Calculated properties

1. VFe6Si (P4/mmm): r²SCAN plasma frequency ωp 3.98 eV, root-mean-square Fermi velocity 3.14 ×10⁵ m/s, λ × ρ0 11.7 ×10⁻¹⁶ Ω m², lowest plasma frequency ωp 3.53 eV, maximum plasma energy ħω_p 4.19 eV, figure of merit ρλ along the optimal transport axis 11.2 ×10⁻¹⁶ Ω m²